DFT results

Within DFT (r2SCAN), cuprous selenide (#96) is found to have a formation energy of -0.10 eV per atom. Experimentally, Cu2Se (α) has a formation enthalpy of -59.3 kJ/mol (298.15 K, direct synthesis calorimetry).

Sn3SeS2 (Pnma) was studied in DFT (r2SCAN), where its formation energy equals -0.47 eV per atom.